{"formula": "IrRuTe₄", "sg": "P2₁/c, no. 14", "xc": "DFT-r2SCAN", "volumetric mass density [g cm⁻³]": 9.89, "E_coh [eV/atom]": 4.07, "N(E_F) [per eV per atom]": 0.65}
{"formula": "Ti₃SiC", "sg": "Cmcm, no. 63", "xc": "DFT-r2SCAN", "volumetric mass density [g cm⁻³]": 4.51, "signed distance to the hull of all other phases (positive above) [meV/atom]": 8, "E_coh [eV/atom]": 6.13, "N(E_F) [per eV per atom]": 0.61}
{"formula": "Al₂Fe₃Mn", "sg": "Cmmm, no. 65", "xc": "DFT-r2SCAN", "volumetric mass density [g cm⁻³]": 6.04, "signed distance to the hull of all other phases (positive above) [meV/atom]": 66, "E_coh [eV/atom]": 4.23, "N(E_F) [per eV per atom]": 0.47}
{"formula": "Nb₃ScO₆", "sg": "P6₃/mcm, no. 193", "xc": "DFT-PBEsol", "volumetric mass density [g cm⁻³]": 5.97, "signed distance to the hull of all other phases (positive above) [meV/atom]": -80}